r2SCAN predicts that a neutral Al vacancy in fluorite-type PtAl2 (Fm-3m) (24-atom cell, Pt-rich) has a defect formation enthalpy ΔHf of 1.13 eV.
PBEsol gives Sc4AlN5 (R-3m) a cell parameter a of 3.113 angstrom and a cell parameter along the c axis of 37.95 angstrom.
PBEsol predicts that the (11-20) face of TaSiC2 (R3m) (thickness t = 8.0 Å) has a specific surface energy of 2.09 J/m^2.
PBEsol gives the (110) surface of AlCu (P4/mmm) (11.8 Å film) an average nearest-neighbour interatomic distance of 2.562 angstrom, a slab thickness between the outermost nuclei of 10.11 angstrom and a closest atom–atom distance of 2.506 angstrom.
PBEsol gives NbMoW (P-3m1) a density of states within about 0.4 eV of the Fermi energy of 0.541 states/eV per atom.
LDA predicts that B substituting for C in V2CN (P4/mmm) (1 in 8) has a density of states within about 0.4 eV of the Fermi energy of 0.662 states/eV per atom.
PBE gives LaBiScAlO6 (I-4) (remark: doubtful: it includes the strain energy of another functional's geometry) a mixing enthalpy with respect to I4/m La2ScAlO6 and I4/m Bi2ScAlO6 of -2.062 meV/atom.
LDA predicts that Sr4PtAu3As4 (P63/mmc) has a density of states within about 0.4 eV of the Fermi energy of 0.190 states/eV per atom.
PBEsol predicts that a niobium dopant on a tungsten site (next to 10 Si) in W2GeSi3 (Cmmm) (on 1 of 8 sublattice sites) has a density of states within about 0.4 eV of the Fermi energy of 0.202 states/eV per atom.
PBE predicts that the (11-20) surface of GeSi3C3Sn (P3m1) (5.0 Å film) has an E_vac − EF of 4.45 eV.
LDA predicts that the (001) face of VSi2 (Fddd) (thickness t = 12.5 Å) has an E_vac − EF of 4.43 eV. As measured, VSi2 (P6222) has a work function of 3.2 eV (298 K).
PBEsol gives Ru3Ti2Al (P-3m1) a c-axis resistivity–mean free path product of 11.43 10⁻¹⁶ Ω m² and a mixing enthalpy with respect to Pm-3m RuAl and Pm-3m RuTi of -57.95 meV/atom.